Relaxed structures from a DFT study of aniline adsorbed on bare monoclinic ZrO2(001)

They can include metastable forms and reference structures, such as a clean host or a free molecule. Learned potentials proposed many of the starting structures, and made any amorphous part.

A slab (C6H7NO64Zr32), relaxed in r2SCAN+rVV10 with the first 24 atoms held:
110
Lattice="10.2553 0 0 0 10.4642 0 0 0 31" pbc="T T F"
O 4.068 3.734 5
O 9.196 3.734 5
O 4.068 8.966 5
O 9.196 8.966 5
O 1.314 1.067 5.239
O 6.441 1.067 5.239
O 1.314 6.299 5.239
O 6.441 6.299 5.239
Zr 2.827 5.001 5.897
Zr 7.954 5.001 5.897
Zr 2.827 10.233 5.897
Zr 7.954 10.233 5.897
Zr 0.121 2.426 6.085
Zr 5.249 2.426 6.085
Zr 0.121 7.658 6.085
Zr 5.249 7.658 6.085
O 1.55 3.726 6.686
O 6.678 3.726 6.686
O 1.55 8.959 6.686
O 6.678 8.959 6.686
O 3.697 1.302 6.989
O 8.825 1.302 6.989
O 3.697 6.534 6.989
O 8.825 6.534 6.989
O 3.951 3.988 7.615
O 9.08 3.992 7.613
O 3.954 9.223 7.611
O 9.086 9.222 7.604
O 0.928 1.587 7.973
O 6.051 1.591 7.978
O 0.93 6.817 7.968
O 6.057 6.816 7.973
Zr 2.489 2.84 8.51
Zr 7.617 2.841 8.505
Zr 2.49 8.073 8.503
Zr 7.623 8.073 8.497
Zr 4.808 0.236 8.813
Zr 9.937 0.235 8.811
Zr 4.812 5.463 8.81
Zr 9.938 5.471 8.811
O 1.232 4.189 9.337
O 6.357 4.178 9.343
O 1.239 9.428 9.33
O 6.377 9.441 9.311
O 3.26 1.321 9.744
O 8.392 1.33 9.738
O 3.27 6.559 9.736
O 8.399 6.566 9.731
O 8.734 3.898 10.249
O 3.623 9.128 10.24
O 8.757 9.136 10.226
O 3.608 3.884 10.256
O 0.53 6.285 10.639
O 5.64 6.252 10.645
O 0.517 1.047 10.653
O 5.633 1.026 10.674
Zr 2.078 4.999 11.169
Zr 7.194 4.986 11.176
Zr 2.093 10.245 11.16
Zr 7.211 10.222 11.154
Zr 4.383 2.38 11.511
Zr 9.507 2.391 11.483
Zr 4.393 7.617 11.469
Zr 9.529 7.634 11.466
O 6.017 8.804 11.931
O 5.946 3.64 12.028
O 0.799 3.674 12.004
O 0.853 8.882 11.994
O 2.902 1.248 12.395
O 8.035 1.238 12.381
O 2.91 6.494 12.383
O 8.061 6.477 12.361
O 8.3 3.927 12.994
O 3.177 3.956 12.978
O 3.221 9.174 12.976
O 8.368 9.155 12.954
O 0.17 1.533 13.308
O 5.329 6.724 13.287
O 0.205 6.765 13.296
O 5.286 1.532 13.366
Zr 6.817 8.004 13.828
Zr 1.618 2.835 13.883
Zr 6.732 2.813 13.917
Zr 1.641 8.065 13.862
Zr 9.156 0.251 14.082
Zr 4.047 5.477 14.087
Zr 9.198 5.458 14.07
Zr 4.016 0.206 14.165
O 5.691 9.409 14.602
O 0.466 9.431 14.736
O 0.444 4.203 14.762
O 5.538 4.189 14.766
O 7.94 1.526 14.997
O 2.768 1.607 14.983
O 7.963 6.707 14.987
O 2.845 6.796 15.013
H 3.207 8.55 16.169
N 3.302 9.568 16.207
H 2.409 9.996 16.441
H 3.899 1.57 17.031
C 4.363 9.938 17.102
H 5.051 7.919 17.326
C 4.587 0.817 17.396
C 5.234 8.96 17.57
C 5.707 1.172 18.144
C 6.344 9.326 18.313
H 5.886 2.218 18.363
C 6.59 0.203 18.596
H 7.024 8.56 18.666
H 7.464 0.486 19.168

A slab (C6H7NO64Zr32), relaxed in r2SCAN+rVV10 with the first 24 atoms held:
110
Lattice="10.2553 0 0 0 10.4642 0 0 0 31" pbc="T T F"
O 4.068 3.734 5
O 9.196 3.734 5
O 4.068 8.966 5
O 9.196 8.966 5
O 1.314 1.067 5.239
O 6.441 1.067 5.239
O 1.314 6.299 5.239
O 6.441 6.299 5.239
Zr 2.827 5.001 5.897
Zr 7.954 5.001 5.897
Zr 2.827 10.233 5.897
Zr 7.954 10.233 5.897
Zr 0.121 2.426 6.085
Zr 5.249 2.426 6.085
Zr 0.121 7.658 6.085
Zr 5.249 7.658 6.085
O 1.55 3.726 6.686
O 6.678 3.726 6.686
O 1.55 8.959 6.686
O 6.678 8.959 6.686
O 3.697 1.302 6.989
O 8.825 1.302 6.989
O 3.697 6.534 6.989
O 8.825 6.534 6.989
O 3.951 3.988 7.615
O 9.08 3.992 7.614
O 3.954 9.223 7.612
O 9.087 9.223 7.604
O 0.928 1.587 7.973
O 6.051 1.592 7.978
O 0.93 6.818 7.969
O 6.057 6.817 7.973
Zr 2.488 2.841 8.511
Zr 7.617 2.842 8.505
Zr 2.489 8.075 8.504
Zr 7.623 8.074 8.497
Zr 4.808 0.237 8.813
Zr 9.937 0.236 8.811
Zr 4.812 5.464 8.81
Zr 9.938 5.472 8.811
O 1.233 4.191 9.338
O 6.356 4.179 9.343
O 1.24 9.429 9.331
O 6.378 9.444 9.31
O 3.261 1.324 9.743
O 8.392 1.332 9.738
O 3.27 6.561 9.737
O 8.4 6.568 9.732
O 8.734 3.901 10.249
O 3.624 9.131 10.242
O 8.759 9.138 10.226
O 3.609 3.887 10.257
O 0.532 6.289 10.639
O 5.641 6.254 10.644
O 5.635 1.028 10.673
O 0.519 1.051 10.651
Zr 2.079 5.003 11.169
Zr 7.196 4.989 11.176
Zr 2.094 10.249 11.161
Zr 7.213 10.226 11.154
Zr 4.386 2.383 11.51
Zr 9.508 2.394 11.482
Zr 4.395 7.62 11.469
Zr 9.534 7.638 11.467
O 6.02 8.805 11.928
O 5.947 3.644 12.029
O 0.799 3.679 12.003
O 0.856 8.886 11.996
O 8.036 1.241 12.381
O 2.905 1.253 12.393
O 2.912 6.499 12.384
O 8.065 6.481 12.361
O 8.302 3.931 12.995
O 3.177 3.962 12.979
O 3.224 9.179 12.982
O 8.372 9.158 12.953
O 0.171 1.536 13.306
O 5.333 6.724 13.285
O 0.208 6.77 13.298
O 5.289 1.537 13.366
Zr 6.822 8.005 13.825
Zr 1.617 2.84 13.881
Zr 6.734 2.817 13.919
Zr 1.645 8.069 13.867
Zr 9.159 0.254 14.082
Zr 4.049 5.483 14.089
Zr 9.2 5.462 14.07
Zr 4.021 0.212 14.166
O 5.696 9.409 14.597
O 0.471 9.437 14.74
O 0.445 4.208 14.764
O 5.538 4.192 14.769
O 7.944 1.531 14.997
O 2.761 1.61 14.978
O 7.965 6.71 14.988
O 2.853 6.806 15.015
H 3.288 8.599 16.228
N 3.362 9.618 16.241
H 2.466 10.034 16.483
H 3.91 1.661 16.966
C 4.436 10.046 17.095
C 4.632 0.941 17.335
H 5.194 8.057 17.37
C 5.35 9.111 17.571
C 5.764 1.355 18.031
H 5.919 2.414 18.203
C 6.472 9.537 18.264
C 6.689 0.429 18.488
H 7.185 8.804 18.622
H 7.574 0.759 19.017

A slab (C6H7NO64Zr32), relaxed in r2SCAN+rVV10 with the first 24 atoms held:
110
Lattice="10.2553 0 0 0 10.4642 0 0 0 31" pbc="T T F"
O 4.068 3.734 5
O 9.196 3.734 5
O 4.068 8.966 5
O 9.196 8.966 5
O 1.314 1.067 5.239
O 6.441 1.067 5.239
O 1.314 6.299 5.239
O 6.441 6.299 5.239
Zr 2.827 5.001 5.897
Zr 7.954 5.001 5.897
Zr 2.827 10.233 5.897
Zr 7.954 10.233 5.897
Zr 0.121 2.426 6.085
Zr 5.249 2.426 6.085
Zr 0.121 7.658 6.085
Zr 5.249 7.658 6.085
O 1.55 3.726 6.686
O 6.678 3.726 6.686
O 1.55 8.959 6.686
O 6.678 8.959 6.686
O 3.697 1.302 6.989
O 8.825 1.302 6.989
O 3.697 6.534 6.989
O 8.825 6.534 6.989
O 3.951 3.988 7.615
O 9.08 3.992 7.613
O 3.954 9.223 7.611
O 9.087 9.222 7.604
O 0.928 1.587 7.973
O 6.051 1.591 7.978
O 0.93 6.817 7.968
O 6.057 6.816 7.973
Zr 2.489 2.84 8.51
Zr 7.618 2.841 8.504
Zr 2.49 8.073 8.503
Zr 7.623 8.073 8.497
Zr 4.808 0.236 8.813
Zr 9.938 0.235 8.811
Zr 4.813 5.463 8.81
Zr 9.938 5.471 8.811
O 1.233 4.189 9.337
O 6.357 4.179 9.343
O 1.24 9.428 9.331
O 6.378 9.443 9.31
O 3.261 1.322 9.743
O 8.393 1.331 9.738
O 3.271 6.559 9.737
O 8.4 6.566 9.731
O 8.735 3.899 10.249
O 3.624 9.129 10.24
O 8.759 9.137 10.226
O 3.61 3.885 10.256
O 0.531 6.286 10.639
O 5.641 6.252 10.645
O 0.519 1.048 10.652
O 5.635 1.026 10.673
Zr 2.079 5 11.169
Zr 7.196 4.987 11.176
Zr 2.094 10.247 11.161
Zr 7.213 10.224 11.154
Zr 4.386 2.381 11.51
Zr 9.509 2.392 11.483
Zr 4.395 7.618 11.469
Zr 9.532 7.636 11.466
O 6.02 8.804 11.929
O 5.947 3.642 12.028
O 0.8 3.675 12.003
O 0.855 8.884 11.995
O 2.904 1.25 12.394
O 8.037 1.239 12.381
O 2.912 6.495 12.383
O 8.064 6.479 12.361
O 8.302 3.928 12.995
O 3.179 3.958 12.978
O 3.224 9.176 12.978
O 8.371 9.156 12.953
O 0.171 1.534 13.307
O 5.332 6.723 13.286
O 0.208 6.767 13.297
O 5.289 1.534 13.365
Zr 6.821 8.004 13.826
Zr 1.619 2.836 13.882
Zr 6.734 2.815 13.918
Zr 1.644 8.066 13.864
Zr 9.158 0.252 14.082
Zr 4.049 5.479 14.087
Zr 9.2 5.459 14.07
Zr 4.019 0.208 14.164
O 5.694 9.41 14.597
O 0.469 9.434 14.738
O 0.446 4.205 14.762
O 5.539 4.19 14.767
O 7.943 1.528 14.997
O 2.767 1.608 14.981
O 7.965 6.708 14.987
O 2.849 6.8 15.014
H 3.244 8.568 16.193
N 3.332 9.587 16.221
H 2.439 10.011 16.461
H 3.909 1.603 17.009
C 4.402 9.979 17.096
H 5.125 7.972 17.329
C 4.614 0.864 17.371
C 5.296 9.018 17.558
C 5.743 1.243 18.093
H 5.912 2.294 18.295
C 6.415 9.408 18.275
C 6.648 0.291 18.538
H 7.114 8.656 18.622
H 7.531 0.594 19.087

A slab (C6H7NO64Zr32), relaxed in r2SCAN+rVV10 with the first 24 atoms held:
110
Lattice="10.2553 0 0 0 10.4642 0 0 0 31" pbc="T T F"
O 4.068 3.734 5
O 9.196 3.734 5
O 4.068 8.966 5
O 9.196 8.966 5
O 1.314 1.067 5.239
O 6.441 1.067 5.239
O 1.314 6.299 5.239
O 6.441 6.299 5.239
Zr 2.827 5.001 5.897
Zr 7.954 5.001 5.897
Zr 2.827 10.233 5.897
Zr 7.954 10.233 5.897
Zr 0.121 2.426 6.085
Zr 5.249 2.426 6.085
Zr 0.121 7.658 6.085
Zr 5.249 7.658 6.085
O 1.55 3.726 6.686
O 6.678 3.726 6.686
O 1.55 8.959 6.686
O 6.678 8.959 6.686
O 3.697 1.302 6.989
O 8.825 1.302 6.989
O 3.697 6.534 6.989
O 8.825 6.534 6.989
O 3.951 3.988 7.615
O 9.08 3.992 7.613
O 3.954 9.223 7.612
O 9.086 9.222 7.604
O 0.928 1.587 7.973
O 6.051 1.591 7.978
O 0.93 6.817 7.968
O 6.057 6.817 7.973
Zr 2.488 2.84 8.51
Zr 7.617 2.841 8.505
Zr 2.49 8.074 8.503
Zr 7.623 8.074 8.497
Zr 4.808 0.237 8.813
Zr 9.938 0.235 8.811
Zr 4.812 5.464 8.81
Zr 9.938 5.471 8.811
O 1.232 4.19 9.337
O 6.357 4.179 9.343
O 1.24 9.428 9.331
O 6.377 9.442 9.311
O 3.26 1.322 9.743
O 8.392 1.331 9.738
O 3.27 6.559 9.736
O 8.399 6.567 9.731
O 8.734 3.899 10.249
O 3.623 9.129 10.24
O 8.758 9.137 10.226
O 3.609 3.885 10.256
O 0.531 6.286 10.639
O 5.641 6.253 10.645
O 0.518 1.048 10.652
O 5.634 1.026 10.673
Zr 2.079 5 11.169
Zr 7.195 4.987 11.176
Zr 2.093 10.246 11.161
Zr 7.212 10.223 11.154
Zr 4.385 2.381 11.511
Zr 9.508 2.392 11.483
Zr 4.394 7.618 11.469
Zr 9.531 7.636 11.466
O 6.018 8.805 11.931
O 5.947 3.641 12.028
O 0.799 3.675 12.003
O 0.854 8.883 11.995
O 8.036 1.239 12.381
O 2.903 1.25 12.394
O 2.911 6.495 12.383
O 8.063 6.478 12.361
O 8.301 3.928 12.995
O 3.177 3.958 12.978
O 3.223 9.176 12.979
O 8.37 9.156 12.954
O 0.17 1.534 13.307
O 5.331 6.724 13.286
O 0.206 6.766 13.297
O 5.288 1.534 13.366
Zr 6.819 8.005 13.827
Zr 1.618 2.837 13.882
Zr 6.733 2.814 13.918
Zr 1.643 8.066 13.864
Zr 9.157 0.252 14.082
Zr 4.048 5.479 14.088
Zr 9.199 5.459 14.07
Zr 4.018 0.208 14.166
O 5.693 9.409 14.601
O 0.468 9.433 14.738
O 0.445 4.205 14.762
O 5.538 4.191 14.767
O 7.941 1.527 14.997
O 2.765 1.607 14.981
O 7.964 6.708 14.987
O 2.848 6.8 15.014
H 3.246 8.564 16.188
N 3.325 9.584 16.219
H 2.428 10 16.454
H 3.874 1.603 17.02
C 4.385 9.983 17.104
H 5.124 7.981 17.338
C 4.582 0.869 17.387
C 5.282 9.029 17.573
C 5.699 1.255 18.123
H 5.856 2.307 18.331
C 6.389 9.426 18.305
C 6.607 0.31 18.575
H 7.09 8.679 18.658
H 7.48 0.618 19.136
